At the r²SCAN level, Sc3Pd2Si3 (Cmcm) shows an absorption cross section per unit volume of a small sphere in water from 400 to 700 nm of 16 μm²/μm³ and an absorption cross section per unit volume of a small sphere in water from 700 to 1350 nm of 5.9 μm²/μm³.
At the r²SCAN level, Al2PdNi3Ti2 (P-4m2) shows an absorption cross section per unit volume of a small sphere in water from 400 to 700 nm of 11 μm²/μm³ and an absorption cross section per unit volume of a small sphere in water from 700 to 1350 nm of 7.4 μm²/μm³.
At the r²SCAN level, Sn2AuNiLa (P4/nmm) shows an absorption cross section per unit volume of a small sphere in water from 400 to 700 nm of 17 μm²/μm³ and an absorption cross section per unit volume of a small sphere in water from 700 to 1350 nm of 7.1 μm²/μm³.
According to r²SCAN, ZrRuSb (F-43m) has an absorption cross section per unit volume of a small sphere in water from 400 to 700 nm of 5.6 μm²/μm³ and an absorption cross section per unit volume of a small sphere in water from 700 to 1350 nm of 8.2 μm²/μm³.
At the r²SCAN level, Sb3O7 (Imma) shows an absorption cross section per unit volume of a small sphere in water from 400 to 700 nm of 3.8 μm²/μm³ and an absorption cross section per unit volume of a small sphere in water from 700 to 1350 nm of 12 μm²/μm³.
At the r²SCAN level, Zn3Cu4Ti2 (P-3m1) shows an absorption cross section per unit volume of a small sphere in water from 400 to 700 nm of 15 μm²/μm³ and an absorption cross section per unit volume of a small sphere in water from 700 to 1350 nm of 5.8 μm²/μm³.
At the r²SCAN level, Co2ScCP (Cmcm) shows an absorption cross section per unit volume of a small sphere in water from 400 to 700 nm of 14 μm²/μm³ and an absorption cross section per unit volume of a small sphere in water from 700 to 1350 nm of 4.9 μm²/μm³.
According to r²SCAN, SnZr3 (Pmmn) has an absorption cross section per unit volume of a small sphere in water from 400 to 700 nm of 14 μm²/μm³ and an absorption cross section per unit volume of a small sphere in water from 700 to 1350 nm of 5.1 μm²/μm³.
At the r²SCAN level, L12 PtNi3 (Pm-3m) shows an absorption cross section per unit volume of a small sphere in water from 400 to 700 nm of 13 μm²/μm³ and an absorption cross section per unit volume of a small sphere in water from 700 to 1350 nm of 3.4 μm²/μm³.
According to r²SCAN, Pt3Mg2Si2 (R3m) has an absorption cross section per unit volume of a small sphere in water from 400 to 700 nm of 23 μm²/μm³ and an absorption cross section per unit volume of a small sphere in water from 700 to 1350 nm of 6.3 μm²/μm³.
At the r²SCAN level, Au4AgCa5 (P4/mmm) shows an absorption cross section per unit volume of a small sphere in water from 400 to 700 nm of 41 μm²/μm³ and an absorption cross section per unit volume of a small sphere in water from 700 to 1350 nm of 6.8 μm²/μm³.
According to r2SCAN+rVV10, Cu2GeTe3 (Imm2) has an absorption cross section per unit volume of a small sphere in water from 400 to 700 nm of 10 μm²/μm³ and an absorption cross section per unit volume of a small sphere in water from 700 to 1350 nm of 6.6 μm²/μm³.
At the r2SCAN+rVV10 level, Sr2BaGeO (P4/mmm) shows an absorption cross section per unit volume of a small sphere in water from 400 to 700 nm of 15 μm²/μm³ and an absorption cross section per unit volume of a small sphere in water from 700 to 1350 nm of 5.0 μm²/μm³.
According to r2SCAN+rVV10, NaAuTe (P63/mmc) has an absorption cross section per unit volume of a small sphere in water from 400 to 700 nm of 5.9 μm²/μm³ and an absorption cross section per unit volume of a small sphere in water from 700 to 1350 nm of 4.5 μm²/μm³.
According to r2SCAN+rVV10, BiLa2N (P4/nmm) has an absorption cross section per unit volume of a small sphere in water from 400 to 700 nm of 8.5 μm²/μm³ and an absorption cross section per unit volume of a small sphere in water from 700 to 1350 nm of 2.6 μm²/μm³.
At the r²SCAN level, ZnIrNi2B (P4/mmm) shows an absorption cross section per unit volume of a small sphere in water from 400 to 700 nm of 19 μm²/μm³ and an absorption cross section per unit volume of a small sphere in water from 700 to 1350 nm of 3.7 μm²/μm³.